Cd3Zn5Te8 [P1] / DFT-r2SCAN / unit-cell parameter a: 4.430 angstrom / lattice constant b: 9.947 angstrom / cell length c: 11.76 angstrom
VGa2Al8 [P-1], zinc-for-gallium substitution, 1 in 6 / DFT-HSE06 / DOS within ~0.4 eV of EF: 0.322 states/eV per atom
CuAuAg3 [C2/c] / DFT-r2SCAN / calculated band gap Eg: 0.00 eV
Li11PbNb4O16 [P2] / DFT-r2SCAN / largest local magnetic moment (spin contribution): 0.491 μ_B